CrMoF6 (space group R-3, no. 148) / r2SCAN+U / heat of formation: -2.92 eV per atom
Rb2LiMnH6 (space group P-3m1, no. 164) / hybrid DFT (HSE06) / calculated VBM–CBM gap: 2.85 eV
Li3CaGa2 (space group C2/m, no. 12) / DFT (r2SCAN) / calculated density: 2.87 g/cm³ / decomposition energy ΔEd (compound minus competing phases): 27 meV per atom / E_coh: 2.40 eV per atom / D(EF): 0.33 per eV per atom
ZrVO4 (space group P2/c, no. 13) / PBEsol+DMFT at 600 K, paramagnetic / largest unscreened (instantaneous) local moment along one axis within DMFT: 1.54 Bohr magnetons / largest persistent on-site moment along one axis in the paramagnetic DMFT solution: 0.99 Bohr magnetons / DMFT band gap in the paramagnetic phase: 0.56 eV